Calculated properties

Within r2SCAN, Cs5 O6 Os1 (No. 12) is found to have a theoretical minimum direct energy gap of 0.20 eV and a theoretical fundamental gap including spin–orbit effects of 0.08 eV.

Within r2SCAN, the 119Sn Mössbauer spectrum of Mg6AuSn (P4/mmm) is found to have a δ(Sn) relative to CaSnO3 or SnO2 of 2.06 mm/s, a quadrupole splitting ΔEQ of Sn of -0.58 mm/s, a principal component of the electric field gradient at the tin site of 7.00 ×10²¹ V/m² and a Sn quadrupolar asymmetry parameter ηQ of 0.00.

Within r2SCAN, In2 Ti3 Zn1 (No. 123) is found to have a principal component of the electric field gradient at the zinc site of -4.93 ×10²¹ V/m², a Zn quadrupolar asymmetry parameter ηQ of 0.00, an abs(CQ) for Zn of 14.6 MHz, a highest pure quadrupole resonance frequency of zinc of 4.37 MHz, a principal component of the electric field gradient at the indium site of -12.4 ×10²¹ V/m² and an In quadrupolar asymmetry parameter ηQ of 0.00.

Ba2LaMg (P4mm) was studied in r2SCAN, where its density of states at the Fermi energy equals 0.92 per eV per atom.